DFT results

When an isolated Sn adatom on the bare ZrN(100) surface is calculated with r2SCAN+rVV10 (remark: the program warned about an electronic state), the minimum adatom–Zr distance at the TS of the lowest-barrier hop is 2.93 Å, the height above the topmost atom of the clean surface at the saddle point of the lowest-barrier hop is 2.36 Å, the Bader charge at the transition state of the lowest-barrier hop is -0.45 e and the unsigned Hirshfeld spin moment of the adatom in the transition state for the easiest hop is 0.26 μ_B.
When a titanium adatom on zirconium (0001) is calculated with PBEsol, the minimum adatom–Zr distance at the TS of the lowest-barrier hop is 2.46 Å, the height above the topmost atom of the clean surface at the saddle point of the lowest-barrier hop is 1.92 Å and the unsigned Hirshfeld spin moment of the adatom in the transition state for the easiest hop is 1.38 μ_B.